Computed values

gas-phase EI fragmentation pathway Sb(SH)2 + e⁻ → [Sb(SH)]⁺ + SH + 2e⁻ / PBE0-D3(BJ)//ωB97X-D3(BJ) (remark: not checked against measurements) / 0 K thermochemical limit for the reaction 10.39 eV
the gas-phase ion-pair formation e⁻ + InMe2F → InMe2⁺ + F⁻ + e⁻ / B2GP-PLYP-D3(BJ)//ωB97X-D3(BJ) (remark: not checked against measurements) / 0 K thermochemical limit for the reaction 7.62 eV
the gas-phase dissociative electron attachment e⁻ + AlMe(vinyl) → Al(vinyl)⁻ + CH3 / PBE0-D3(BJ)//ωB97X-D3(BJ) (remark: not checked against measurements) / 0 K thermochemical limit for the reaction 1.68 eV
gas-phase EI fragmentation pathway NbFCl2 + e⁻ → NbCl2 + F⁺ + 2e⁻ / B2GP-PLYP-D3(BJ)//ωB97X-D3(BJ) (remark: not checked against measurements) / 0 K thermochemical limit for the reaction 23.18 eV